Relaxed structures from a DFT study of one H2 molecule in amorphous MgAl2O4

They can include metastable forms, forms that only their symmetry keeps from distorting, and reference structures, such as a clean host or a free molecule. Many lattices were held, and may come from another functional. Learned potentials proposed many of the starting structures, and made any amorphous part.

A cell of the film with one added H2 (30 Al, 2 H, 15 Mg and 60 O atoms), relaxed in r2SCAN+rVV10:
107
Lattice="10.4466 0.2226 -0.0944 0.2246 10.2154 -0.1457 -0.094 -0.1439 10.696" pbc="T T T"
O 6.091 5.175 -0.117
Mg 2.824 7.012 0.148
O 1.636 8.691 0.1
O 0.096 0.816 0.344
Al 6.032 3.505 0.435
O 10.052 6.066 0.518
Mg 2.303 0.238 0.564
O 4.838 7.662 0.619
Al 3.284 3.454 0.775
Mg 0.47 4.187 1.031
Al 6.119 6.549 1.006
O 7.581 7.456 0.984
Mg 7.099 9.334 1.291
O 5.62 1.076 1.351
O 3.062 1.763 1.569
Al 9.033 6.846 1.711
Al 9.813 1.491 1.788
O 7.203 3.266 1.84
O 4.773 3.808 1.818
O 9.777 3.245 1.887
O 8.25 0.653 2.08
O 2.622 6.898 2.11
Mg 1.282 8.364 2.078
O 2.067 4.108 2.188
O 3.033 9.596 2.199
O 9.836 8.21 2.361
Al 4.181 0.577 2.497
Al 6.874 1.67 2.489
Mg 4.261 7.995 2.605
O 5.826 6.336 2.785
O 5.637 9.442 2.8
Al 8.487 3.877 2.946
O 8.627 5.642 2.976
Al 2.493 5.507 3.099
Al 5.252 4.69 3.238
O 0.49 1.075 3.326
Mg 2.073 2.5 3.317
Mg 2.297 10.034 4.012
O 6.26 1.503 4.113
Al 7.3 6.243 4.134
O 7.798 7.952 4.096
Al 9.507 8.575 4.096
O 0.861 8.81 4.147
O 3.499 1.264 4.152
O 6.697 4.464 4.205
O 3.826 5.054 4.202
O 1.183 5.927 4.185
O 8.769 2.767 4.326
Mg 6.896 9.664 4.375
Al 9.785 1.366 4.637
O 3.196 8.187 4.603
O 8.977 10.168 4.865
Al 1.528 7.476 5.074
Al 4.88 1.388 5.279
O 1.76 3.344 5.291
Mg 7.208 3.136 5.589
Al 1.09 4.926 5.623
O 10.124 7.738 5.689
O 5.365 9.923 5.672
Al 4.285 8.575 5.902
O 7.593 6.085 5.981
O 0.463 0.946 6.111
Mg 4.019 5.496 6.149
O 5.178 7.105 6.138
O 5.43 2.649 6.343
O 10.006 5.034 6.271
O 2.096 6.326 6.476
Al 1.563 2.211 6.632
Al 9.148 6.605 6.687
Mg 10.001 9.731 6.674
Al 6.614 7.011 7.143
O 3.124 8.898 7.194
O 3.088 1.575 7.287
O 8.22 3.005 7.304
O 7.962 8.175 7.438
H 6.212 1.078 7.497
Al 9.57 4.104 7.814
H 6.286 0.458 7.918
Mg 4.519 2.815 8.029
O 0.883 3.16 7.967
O 3.967 4.651 7.957
Al 2.059 7.373 8.053
O 0.696 8.531 8.064
Al 2.862 0.145 8.289
O 9.106 5.82 8.369
O 8.813 0.367 8.562
O 5.968 6.757 8.713
Al 8.173 2.05 8.81
Al 8.118 9.108 8.94
Mg 2.149 4.45 9.045
O 3.514 7.146 9.031
O 1.184 6.154 9.148
O 1.387 0.519 9.161
Al 4.634 5.653 9.343
O 9.466 3.078 9.454
O 3.995 -0.026 9.645
Al 9.998 6.678 9.633
Mg 5.03 8.333 9.553
Al 0.549 1.992 9.699
Al 0.385 9.33 9.676
O 6.814 2.107 9.914
O 9.42 8.37 9.87
O 6.697 9.56 9.898
O 4.491 2.583 10.124
Al 5.429 0.928 10.249
O 1.607 3.12 10.479
O 3.358 4.976 10.535

A cell of the film (30 Al, 15 Mg and 60 O atoms), relaxed in r2SCAN+rVV10:
105
Lattice="10.4466 0.2226 -0.0944 0.2246 10.2154 -0.1457 -0.094 -0.1439 10.696" pbc="T T T"
O 6.075 5.139 -0.119
O 1.651 8.658 0.111
Mg 2.832 6.979 0.157
O 0.064 0.765 0.323
Al 5.988 3.47 0.427
O 10.054 6.045 0.497
Mg 2.34 0.201 0.564
O 4.847 7.643 0.618
Al 3.265 3.416 0.788
Mg 0.469 4.173 1.048
Al 6.122 6.52 0.998
O 7.584 7.429 0.97
O 5.627 1.019 1.336
Mg 7.085 9.303 1.273
O 3.064 1.73 1.6
Al 9.039 6.823 1.693
Al 9.807 1.456 1.776
O 7.2 3.199 1.777
O 4.763 3.779 1.827
O 9.762 3.211 1.857
O 8.248 0.607 2.066
O 2.641 6.867 2.119
Mg 1.3 8.335 2.088
O 2.063 4.076 2.202
O 3.049 9.563 2.208
O 9.852 8.175 2.351
Al 4.193 0.543 2.523
Al 6.876 1.622 2.483
Mg 4.276 7.965 2.615
O 5.832 6.308 2.781
O 5.65 9.411 2.823
Al 8.462 3.841 2.912
O 8.633 5.606 2.941
Al 2.506 5.475 3.106
Al 5.254 4.664 3.235
O 0.497 1.044 3.307
Mg 2.088 2.465 3.332
Mg 2.306 10.006 4.024
O 6.258 1.47 4.109
O 6.73 4.41 4.145
Al 7.319 6.205 4.112
O 7.818 7.913 4.088
Al 9.524 8.541 4.085
O 0.876 8.775 4.138
O 3.518 1.216 4.186
O 3.839 5.025 4.21
O 1.198 5.905 4.187
O 8.765 2.717 4.281
Mg 6.922 9.63 4.391
Al 9.797 1.336 4.62
O 3.214 8.18 4.62
O 8.994 10.136 4.848
Al 1.545 7.451 5.078
Al 4.905 1.345 5.322
O 1.777 3.321 5.294
Mg 7.21 3.086 5.552
Al 1.1 4.902 5.622
O 10.136 7.714 5.687
O 5.423 9.892 5.743
Al 4.311 8.551 5.921
O 7.588 6.03 5.955
O 0.487 0.92 6.088
O 5.176 7.06 6.137
Mg 4.019 5.451 6.162
O 10.013 5.016 6.254
O 5.46 2.617 6.36
O 2.109 6.298 6.476
Al 1.58 2.188 6.635
Al 9.138 6.579 6.671
Mg 10.012 9.708 6.66
Al 6.612 6.945 7.134
O 8.243 2.994 7.231
O 3.144 8.866 7.21
O 3.103 1.549 7.3
O 7.965 8.097 7.416
Al 9.575 4.076 7.788
O 0.884 3.139 7.962
O 3.971 4.601 7.968
Mg 4.576 2.773 8.054
Al 2.062 7.339 8.052
O 0.71 8.512 8.062
Al 2.851 0.119 8.293
O 8.722 0.338 8.44
O 9.1 5.781 8.353
Al 8.139 2.018 8.708
O 5.962 6.708 8.705
Al 8.097 9.082 8.888
Mg 2.141 4.408 9.049
O 3.511 7.103 9.037
O 1.177 6.122 9.133
O 1.371 0.494 9.155
Al 4.624 5.614 9.343
O 9.429 3.014 9.41
Mg 5.025 8.294 9.535
O 4.184 10.15 9.526
Al 9.988 6.652 9.609
Al 0.518 1.955 9.707
O 6.718 2.062 9.736
Al 0.406 9.283 9.688
O 9.411 8.357 9.833
O 6.677 9.524 9.854
Al 5.406 0.878 10.236
O 4.45 2.544 10.166
O 1.578 3.082 10.493
O 3.342 4.941 10.543

A cell of the film with one added H2 (30 Al, 2 H, 15 Mg and 60 O atoms), relaxed in r2SCAN+rVV10:
107
Lattice="10.2753 0.0118 -0.1929 0.0118 10.4758 -0.1255 -0.1924 -0.1262 10.6715" pbc="T T T"
O 5.147 3.694 -0.127
Mg 6.168 0.324 -0.036
O 3.033 1.407 0.016
O 1.695 3.536 0.204
Mg 9.898 3.889 0.169
O 8.012 4.641 0.218
Al 5.666 7.742 0.182
O 10.091 1.63 0.384
O 7.182 2.022 0.5
O 3.999 7.931 0.592
Al 1.971 5.237 0.723
O 9.693 8.449 0.713
Al 6.646 3.658 0.794
O 1.817 7.028 0.795
Mg 3.394 10.066 0.815
Al 8.201 9.236 1.188
O 6.946 7.963 1.431
O 5.24 10.372 1.448
Al 2.145 2.202 1.514
O 0.366 5.227 1.717
O 1.917 0.392 2.003
O 3.147 5.255 2.063
Al 3.358 7.087 2.064
Mg 0.393 7.261 2.093
Mg 9.947 1.086 2.399
O 3.587 2.663 2.393
O 7.991 0.061 2.453
O 6.27 4.2 2.492
O 0.823 2.723 2.754
Al 4.371 4.18 2.863
O 4.862 6.741 2.908
Al 6.228 0.152 3.018
O 2.238 8.139 3.024
Al 6.304 7.591 3.107
Al 0.493 4.363 3.227
Al 1.87 9.861 3.294
Al 7.431 4.7 3.812
O 10.155 7.28 3.763
O 0.229 10.208 3.787
H 8.386 1.696 3.915
O 9.212 4.526 3.921
O 6.202 9.135 3.88
O 5.693 1.481 4.007
H 8.837 2.258 4.134
O 7.374 6.501 4.093
Mg 3.589 1.807 4.207
O 3.03 -0.031 4.558
O 4.314 3.751 4.61
O 1.408 5.033 4.655
Mg 1.712 7.207 4.768
Al 8.888 7.08 4.887
Al 10.032 9.588 5.13
O 6.833 4.065 5.323
Al 5.768 2.613 5.35
O 8.558 8.683 5.489
O 3.475 7.714 5.585
Al 0.022 4.654 5.778
Mg 6.57 9.012 5.759
O 1.93 2.406 5.916
Mg 2.933 4.343 5.939
Al 3.201 9.494 5.881
O 1.208 8.778 5.972
O 9.545 3.264 6.267
O 9.474 6.11 6.307
O 9.763 0.511 6.352
O 6.873 1.711 6.539
O 4.437 1.906 6.479
Mg 6.275 5.404 6.611
O 4.868 9.735 6.648
Al 0.397 1.999 6.722
Al 4.224 7.08 7.001
O 6.06 7.375 7.018
O 4.338 5.336 7.085
Al 5.627 0.779 7.333
Al 2.859 1.799 7.323
O 1.335 4.839 7.263
Mg 7.971 3.088 7.381
O 2.589 0.023 7.495
O 7.209 9.808 7.566
Al 8.718 0.202 7.755
Mg 1.33 8.969 7.932
O 7.191 4.678 8.111
Al 0.105 5.868 8.086
O 3.266 7.728 8.31
O 1.084 2.07 8.366
Al 6.761 8.298 8.391
O 3.266 3.126 8.548
O 9.922 9.769 8.632
O 8.468 1.664 8.683
Mg 3.903 9.605 8.658
O 0.567 7.346 8.938
O 4.992 0.951 9.045
Al 1.546 3.836 8.982
Mg 4.365 4.907 9.104
O 8.093 7.303 9.117
O -0.162 4.64 9.304
Al 7.392 5.59 9.553
Al 9.539 8.31 9.618
O 5.575 8.85 9.574
O 2.532 5.438 9.719
Mg 1.042 0.646 9.889
Al 4.042 2.246 9.888
O 5.752 6.176 9.911
Al 2.37 7.399 9.903
O 2.161 9.308 9.854
O 7.838 9.964 10.307
Al 8.358 1.191 10.355

A cell of the film with one added H2 (30 Al, 2 H, 15 Mg and 60 O atoms), relaxed in r2SCAN+rVV10:
107
Lattice="10.2753 0.0118 -0.1929 0.0118 10.4758 -0.1255 -0.1924 -0.1262 10.6715" pbc="T T T"
O 5.121 3.688 -0.088
Mg 6.18 0.291 -0.024
O 3.025 1.393 0.006
O 1.723 3.533 0.232
Mg 9.911 3.909 0.186
O 8.018 4.661 0.269
O 10.104 1.657 0.369
Al 5.616 7.729 0.417
O 3.869 8.057 0.414
O 7.172 2.041 0.488
O 9.823 8.557 0.687
Al 6.638 3.672 0.805
Al 2.029 5.212 0.767
O 1.813 6.99 0.797
Mg 3.379 10.069 0.779
Al 8.327 9.337 1.167
O 7.189 8.032 1.386
Al 2.108 2.16 1.496
O 5.259 10.335 1.475
O 0.409 5.2 1.751
Al 3.351 7.164 1.924
O 1.894 0.362 1.989
O 3.258 5.312 2.119
Mg 0.374 7.24 2.07
O 5.101 7.069 2.212
Mg 9.976 1.062 2.384
O 3.547 2.596 2.392
O 8.048 0.151 2.452
O 6.236 4.187 2.52
O 0.814 2.689 2.768
Al 4.358 4.059 2.851
Al 6.272 0.164 3.026
Al 6.493 7.656 3.001
O 2.289 8.12 3.017
Al 0.476 4.32 3.252
Al 1.875 9.835 3.283
O 10.162 7.25 3.746
Al 7.426 4.67 3.83
O 0.23 10.176 3.777
O 9.192 4.452 3.928
O 6.271 9.127 3.882
O 5.703 1.479 4.015
O 7.406 6.486 4.03
Mg 3.576 1.769 4.235
O 3.037 10.418 4.429
O 4.283 3.692 4.61
H 5.041 5.784 4.583
H 4.748 6.475 4.613
O 1.394 5.003 4.666
Mg 1.711 7.187 4.748
Al 8.902 7.062 4.882
Al 10.026 9.585 5.13
Al 5.759 2.594 5.374
O 6.794 4.081 5.351
O 8.563 8.658 5.493
O 3.475 7.701 5.576
Al 0.016 4.625 5.795
Mg 6.565 8.971 5.785
O 1.912 2.394 5.927
Al 3.185 9.485 5.891
Mg 2.92 4.314 5.967
O 1.208 8.768 5.952
O 9.733 0.514 6.329
O 9.521 3.257 6.297
O 9.459 6.085 6.304
O 4.424 1.88 6.485
O 6.861 1.71 6.568
O 4.855 9.713 6.641
Al 0.376 1.993 6.736
Mg 6.257 5.4 6.679
Al 4.202 7.077 7.023
O 4.316 5.331 7.124
O 6.039 7.366 7.071
Al 5.617 0.749 7.345
Al 2.844 1.787 7.336
O 1.325 4.831 7.272
Mg 7.951 3.105 7.415
O 2.582 0.016 7.488
O 7.171 9.797 7.587
Al 8.676 0.207 7.735
Mg 1.313 8.971 7.911
Al 0.084 5.85 8.095
O 7.159 4.683 8.187
O 3.202 7.748 8.275
O 1.085 2.069 8.371
Al 6.727 8.292 8.47
O 3.269 3.117 8.553
O 9.89 9.76 8.566
O 8.479 1.677 8.668
Mg 3.888 9.58 8.696
O 0.555 7.331 8.93
Al 1.557 3.84 8.996
O 4.989 0.934 9.057
O 8.099 7.308 9.146
Mg 4.378 4.928 9.156
O -0.158 4.62 9.315
Al 7.363 5.63 9.622
Al 9.548 8.334 9.594
O 2.534 5.427 9.734
O 5.57 8.833 9.666
O 2.06 9.342 9.807
Mg 1.017 0.635 9.854
Al 4.043 2.234 9.891
Al 2.321 7.421 9.875
O 5.735 6.206 10.016
Al 8.36 1.238 10.342
O 7.876 10.012 10.288

A cell of the film with one added H2 (30 Al, 2 H, 15 Mg and 60 O atoms), relaxed in r2SCAN+rVV10:
107
Lattice="10.2753 0.0118 -0.1929 0.0118 10.4758 -0.1255 -0.1924 -0.1262 10.6715" pbc="T T T"
O 5.126 3.719 -0.103
Mg 6.172 0.345 -0.036
O 3.026 1.42 0.034
O 1.704 3.551 0.225
Mg 9.898 3.912 0.193
O 8.009 4.682 0.249
Al 5.654 7.772 0.176
O 10.1 1.651 0.381
O 7.167 2.066 0.461
O 3.992 7.965 0.596
Al 1.993 5.247 0.749
O 9.704 8.477 0.732
Al 6.635 3.691 0.801
O 1.827 7.036 0.814
Mg 3.391 10.09 0.831
Al 8.21 9.283 1.223
O 6.919 8.024 1.407
Al 2.124 2.209 1.527
O 5.237 10.428 1.456
O 0.385 5.231 1.741
O 1.885 0.394 2.012
O 3.19 5.282 2.073
Al 3.367 7.119 2.078
Mg 0.412 7.26 2.11
O 7.989 0.232 2.397
Mg 9.963 1.085 2.382
O 3.553 2.662 2.428
O 6.249 4.218 2.504
O 0.797 2.723 2.764
Al 4.362 4.162 2.88
O 4.861 6.847 2.941
H 8.783 8.321 2.939
Al 6.236 0.245 3.012
O 2.221 8.15 3.039
Al 6.327 7.653 3.103
H 8.434 8.962 3.14
Al 0.471 4.36 3.251
Al 1.857 9.869 3.311
Al 7.417 4.72 3.824
O 10.2 7.175 3.803
O 0.208 10.211 3.813
O 9.187 4.488 3.933
O 6.279 9.213 3.87
O 5.673 1.536 4.021
O 7.387 6.529 4.088
Mg 3.562 1.828 4.258
O 3.02 -0.023 4.568
O 4.298 3.775 4.632
O 1.405 4.995 4.679
Mg 1.739 7.195 4.787
Al 8.907 7.064 4.919
Al 10.053 9.609 5.181
O 6.814 4.102 5.339
Al 5.753 2.652 5.371
O 8.591 8.676 5.515
O 3.486 7.726 5.598
Al 0.012 4.644 5.794
Mg 6.584 9.036 5.764
O 1.92 2.404 5.932
Al 3.204 9.505 5.893
Mg 2.926 4.348 5.969
O 1.221 8.78 5.989
O 9.531 3.266 6.294
O 9.462 6.094 6.338
O 9.759 0.526 6.376
O 4.415 1.923 6.487
O 6.852 1.748 6.558
Mg 6.277 5.424 6.641
O 4.873 9.754 6.646
Al 0.389 2.013 6.744
Al 4.228 7.094 7.018
O 6.064 7.394 7.028
O 4.338 5.35 7.106
Al 5.61 0.805 7.338
Al 2.845 1.807 7.347
O 1.333 4.843 7.286
Mg 7.964 3.102 7.408
O 2.589 0.028 7.507
O 7.216 9.822 7.568
Al 8.723 0.211 7.783
Mg 1.341 8.968 7.953
O 7.187 4.692 8.14
Al 0.103 5.87 8.109
O 3.261 7.744 8.32
O 1.089 2.077 8.383
Al 6.765 8.319 8.399
O 3.262 3.139 8.564
O 9.929 9.775 8.643
O 8.474 1.677 8.693
Mg 3.899 9.622 8.672
Al 1.546 3.848 9.004
O 0.564 7.352 8.958
O 4.979 0.97 9.051
Mg 4.36 4.921 9.119
O 8.091 7.322 9.133
O -0.164 4.643 9.325
Al 7.387 5.618 9.574
Al 9.537 8.326 9.637
O 5.571 8.877 9.569
O 2.532 5.453 9.735
Mg 1.039 0.652 9.901
Al 4.036 2.262 9.908
O 5.742 6.199 9.918
Al 2.369 7.412 9.92
O 2.157 9.322 9.867
O 7.846 9.983 10.317
Al 8.357 1.214 10.368
